First-principles data

[rev-vdW-DF2] vacancy of B beside O on N's site in free-standing monolayer h-BN (remark: the conduction band edge is a weakly bound state; an unsure charge correction; such values missed their lab check): transition level below conduction band (-1/-2) = -1.09 eV
[HSE06 (relaxed in HSE06)] substitutional F at the O site in low-density amorphous InGaZnO4 (ρ = 4.75 g/cm³), O site, defect-free cell: d(O–Ga) = 1.88 Å, d(O–Zn) = 2.01 Å, d(O–In) = 2.26, 2.45 Å (remark: a learned potential made the glass; not checked against measurements; one site in one model; one of its charges may have a lower form; includes a lasting rearrangement of the glass): transition level below conduction band (+1/-1) = -0.15 eV
[DD-PBE0] fluorine-on-oxygen substitutional defect in amorphous indium-gallium-zinc oxide (In:Ga:Zn molar ratio of 1:4:1), 3-fold O site, pre-defect distances 1.87/2.10 Å to Ga and 2.18 Å to In (remark: a learned potential made the glass; not checked against measurements; one site in one model; one of its charges may have a lower form): transition level below conduction band (+1/-1) = -0.60 eV
[HISS] single H substituting for one O in amorphous In–Al oxide of composition In:Al = 2:1, site average (remark: a learned potential made the glass; not checked against measurements; some of its traps are shallow in r2SCAN, and may ionise in a larger cell; at some sites another trap is over 1 eV lower): transition level below conduction band (+1/-1) = -0.37 eV, transition level below conduction band (+1/-1, after any downhill hop at each charge) = -0.47 eV
[DD-RSH-CAM + a hydrogenic model with r2SCAN's band mass] alpha-SnO (P4/nmm), P on O's site (remark: an unsure finite-size correction; the host's gap may be too wide; this method missed its lab check): transition level below conduction band (0/-1) = 0.45 eV
[HISS] amorphous indium silicon oxide (In:Si = 5:1 in atomic ratio) with interstitial hydrogen, mean across samples (remark: a learned potential made the glass; not checked against measurements; some of its traps are shallow in r2SCAN, and may ionise in a larger cell): transition level below conduction band (+1/-1, between each charge's most stable site) = -0.29 eV
[HSE06] oxygen interstitial (O_i) in a-In-Ga-Zn-O with In:Ga:Zn = 2:1:1, site whose relaxed q = 0 state is a peroxy group, bonds in Å: first O to Ga 2.05, In 2.49 and In 2.60, second O to In 2.15 and 2.21 (remark: a learned potential made the glass; not checked against measurements, and a related check on crystals missed; a single hole may be bound too weakly; one site in one model; a lower form of another sort isn't counted): transition level below conduction band (-1/-2) = 1.48 eV, transition level above valence band (-1/-2) = 0.82 eV
[HSE06 (relaxed in HSE06)] amorphous indium gallium oxide (In:Ga = 1:5 in atomic ratio) with interstitial oxygen, at the position where it settles into a peroxide moiety at charge 0, one O bridging Ga atoms at 1.97 and 2.01 Å, the other bridging Ga atoms at 1.92 and 2.02 Å (remark: a learned potential made the glass; not checked against measurements, and a related check on crystals missed; the RPA puts such levels lower in energy; one site in one model; includes a lasting rearrangement of the glass): transition level below conduction band (0/-2) = 1.47 eV
[HSE06] O interstitial defect in amorphous In2O3, at the position where it settles into a peroxide moiety at charge 0, one O bridging In atoms at 2.12 and 2.20 Å, the other bridging In atoms at 2.17 and 2.21 Å (remark: a learned potential made the glass; not checked against measurements, and a related check on crystals missed; a single hole may be bound too weakly; one site in one model; includes a lasting rearrangement of the glass): transition level below conduction band (0/-1) = 0.25 eV, transition level below conduction band (-1/-2) = 1.07 eV, transition level above valence band (0/-1) = 1.79 eV, transition level above valence band (-1/-2) = 0.97 eV
[HSE06 (relaxed in HSE06)] N_O defect in a-Ga-Zn-O (Ga/Zn = 1/1), site average (remark: a learned potential made the glass; not checked against measurements, and a related check on crystals missed; the RPA puts such levels lower in energy): transition level below conduction band (+1/-1) = 1.42 eV
[HSE06] F on O's site in amorphous In-Ga-Zn oxide (In:Ga:Zn = 1:3:2), mean over sites (remark: a learned potential made the glass; not checked against measurements; some of its traps are shallow in r2SCAN, and may ionise in a larger cell): transition level below conduction band (+1/-1) = -0.36 eV
[HSE06] molybdenite (molybdenum disulphide) (#194), Fe at the Mo position (remark: less sure for a partly filled d or f shell; a charge may not be stable; this method missed its lab check): transition level below conduction band (0/-1) = 0.62 eV, transition level below conduction band (-1/-2) = 0.50 eV
[DD-RSH-CAM] ferroelectric LiNbO3 (R3c), Mg on Li's site (remark: this method missed its lab check): transition level below conduction band (+1/0) = 0.85 eV
[DD-PBE0] amorphous tin zinc oxide (Sn:Zn = 2:1 in atomic ratio) with interstitial hydrogen, site average (remark: a learned potential made the glass; not checked against measurements): transition level below conduction band (+1/-1, counting only the hydride at -1) = -0.87 eV
[HSE06 (relaxed in HSE06)] interstitial H in amorphous In-Ga-Sn-Zn oxide (In:Ga:Sn:Zn = 2:1:1:2), 145-atom sample no. 3 (remark: a learned potential made the glass; not checked against measurements; the RPA puts such levels lower in energy): transition level below conduction band (+1/-1, between each charge's most stable site, counting only the hydride at -1) = -0.71 eV, transition level below conduction band (+1/-1, between each charge's most stable site) = -0.29 eV
[HSE06] oxygen vacancy in amorphous Ga–Zn–O (Ga:Zn = 5:1), S4 (174-atom structural model) (remark: a learned potential made the glass; not checked against measurements; the RPA puts such levels lower in energy): transition level below conduction band (+2/0, between each charge's most stable site) = 0.58 eV